Simulation summary

* tetragonal In2LaZn2 (I4/mmm), compare: elements: DFT-LDA volume in LDA 21.09 Å³ per atom, formation energy in LDA -0.454 eV per atom
* trigonal BiSbTe (P3m1), compare: elements: DFT-LDA volume in LDA 31.53 Å³ per atom, formation energy in LDA -0.117 eV per atom
* tetragonal Li2Tl5Tm (P4/mmm), compare: mixture: DFT-LDA (remark: 4f levels left out) volume in LDA 21.65 Å³ per atom, formation energy in LDA -0.275 eV per atom
* AcNiSb (P63/mmc), compare: mixture: DFT-LDA volume in LDA 24.17 Å³ per atom, formation energy in LDA -0.827 eV per atom